First-principles data

compound	system	theory	remark	gallium-71 quadrupolar coupling C_Q [MHz]
reduced-density amorphous InGaZnO$_4$ (ρ = 4.75 g cm⁻³)	Ga atom (bonded to 4 O at 1.81 to 1.90 Å) (the lower in coupling of 2 such), quenched, defect-free, sample ID 8	r²SCAN with semicore states	such values missed their lab check; a learned potential made the glass	13.8